{"compound": "triclinic GaPTe₂Se₂", "space_group": "No. 1", "method": "HSE", "cell volume per atom [Å^3/atom]": 30.8}
{"compound": "Al3Ga5C6", "space_group": "Pm", "method": "GGA-PBEsol", "remark": "doubtful: it relaxed to a cell whose proportions differ from the given one's by over 8%", "m_e* [m0]": 0.24}